BaMgSn (space group P4/nmm) was studied in r2SCAN meta-GGA, where its formation energy equals -0.70 eV per atom.